Within DFT (PBE), monoclinic ordered Hf0.4Zr0.6Se2 (space group C2/m) (remark: doubtful) is found to have a DOS near EF (about ±0.4 eV) of 0.339 states/eV per atom.
Within DFT (PBEsol), trigonal Al2YScO6 (space group P-3m1) is found to have a Debye temperature from elastic constants of 700.9 K.
Within WC, trigonal MoRuNb (space group P3m1) is found to have a DOS near EF (about ±0.2 eV) of 1.214 states/eV per atom and a mean Fermi velocity ⟨vF⟩ of 3.839 10⁵ m/s.
cubic ordered Ca0.5Sr0.5Ti0.5Zr0.5O3 (space group F-43m) was studied in DFT (PBE), where its cell volume per atom equals 13.1 Å³ per atom.